Computed values

Within RPBE//rev-vdW-DF2, the reaction O2* → 2 O* on Ru(0001) precovered with 2.9 tmm per nm² (1.02 nm² cell, tmm: trimethylenemethane) (remark: no saddle, as the path falls straight to the products; the top lies below the separated reactants or products) is found to have a proposed-path E_max relative to infinitely separated product adsorbates of 3.27 eV.

MoF₆* → MoF₅* + F* on Mo(110) precovered with 7.1 F/nm² (1.12 nm² of surface per periodic cell) was studied in r2SCAN+rVV10//rev-vdW-DF2 (remark: the same calculation in rev-vdW-DF2 missed its lab check on clean surfaces' barriers; the layer rearranges into a higher form than its reference, and a lower one may exist; it may split as it lands; no saddle, as the path falls straight to the products; further bonds break past the saddle; the top lies below the separated reactants or products), where its proposed-path E_max relative to infinitely separated product adsorbates equals 1.75 eV.